tetragonal SrTiO3 (I4/mcm), Ir on Ti's site, charge +2, spin 3/2, about C1 symmetry, nucleus: Sr with 12 O at 2.66 to 2.83 Å, 3.37 Å from the atom with the most spin / HSE06 hybrid DFT (remark: some of the distortion may be the host's own; the isotropic part lacks core polarization) / isotropic hyperfine interaction constant A_iso for ⁸⁷Sr: -0.90 MHz / dipolar hyperfine coupling constant T of ⁸⁷Sr (A∥ = a_iso + 2T): -0.17 MHz